Calculated properties

K₂RuF₂Cl₄ (space group C2/m), neutral Ru interstitial, 36 atoms per supercell | r2SCAN | largest host-atom relaxation distance: 0.488 Å
Sc₂Cu₂In (100) surface (space group P4/mbm), 10.7 Å thick film | r2SCAN | density of electronic states g(E) within roughly 0.2 eV on either side of the Fermi level: 0.875 states/eV per atom
Pb₅SnTe₆ (space group C2/m) | PET-OMat-S (machine-learned potential) | Voigt–Reuss–Hill shear modulus: 18.23 GPa | Hill-averaged Young's modulus: 46.97 GPa | Poisson's ratio νH in the Hill approximation: 0.289 | isotropic aggregate VP: 2.844 km/s | polycrystalline transverse sound velocity: 1.551 km/s | elastic Debye temperature θD: 157.3 K
BaCaBiBr (space group R3̄m), neutral Br vacancy defect, supercell size: 32 atoms, reference: pure elements | r2SCAN+D4 | E_f: 4.54 eV
Mg₃HfTi₂N₆ (010) surface (space group C2/m), 4.6 Å thick film | HSE06 | theoretical band gap: 1.16 eV
scheelite-type UGeO₄ | MVS | theoretical largest gap near EF: 1.682 eV | theoretical HOMO-LUMO energy gap ΔEHL: 0.000 eV
Cs₄KLiFe₂F₁₂ (space group R3̄m) | r2SCAN+rVV10 | theoretical largest gap near EF: 2.814 eV | theoretical HOMO-LUMO energy gap ΔEHL: 2.814 eV
Fe₃Al₂B₂ (110) surface (space group Cmmm), 5.7 Å thick film | HSE06 | magnetic moment: 0.91 μ_B/atom
Au4In3Sb (space group Pmm2) | PBEsol | density of electronic states g(E) within roughly 0.4 eV on either side of the Fermi level: 0.341 states/eV per atom
silicon disulfide (space group P2₁/c), vanadium-for-Si substitution, 1-in-12 replacement | rVV10 | theoretical HOMO-LUMO energy gap ΔEHL: 0.531 eV
Cd₇HgSe₇Te (space group P3m1), Ga-for-Cd substitution (site 4 of 7), 4.76% Ga-doped | r2SCAN | cell length a: 4.389 Å | c: 28.45 Å | ⟨dNN⟩ (dopant site, 4-fold coordination): 2.488 Å | ΔV/V (per-atom volumes): -0.163 %
CaY₂Se₄ (110) surface (space group Imma), 11.6 Å thick film | r2SCAN+rVV10 | CBM depth below vacuum: 3.53 eV
Zr2Ti3N5 (space group Immm) | PBEsol | incompressibility: 279 GPa
Tl2MoO4 (space group C2), W substituting for Mo, 1 in 4 | HSE06 | theoretical largest gap near EF: 4.457 eV | theoretical HOMO-LUMO energy gap ΔEHL: 4.457 eV
A15 Mo₃Sn, Ir-for-Sn substitution, 1-in-8 replacement | HISS | density of electronic states g(E) within roughly 0.4 eV on either side of the Fermi level: 0.456 states/eV per atom
VPd (001) surface (space group P4/nmm), 17.8 Å thick film | r2SCAN+D3(BJ)+SOC | surface energy per unit area: 2.30 J/m^2